First-principles data

[r2SCAN] Tl2Zr4C3 (P-3m1): volume = 17 Å³/atom
[r2SCAN] AgPt2B (P6_3/mmc): energy of formation = -0.2 eV/atom
[r2SCAN+rVV10] KNaGa2Ti4O12 (P21/m), (001) surface, against: Si: semilocal ionisation energy = 5.14 eV, semilocal electron affinity = 1.59 eV
[r2SCAN+rVV10] CdPmF5 (P-1), (112) facet: surface energy = 0.8 J/m2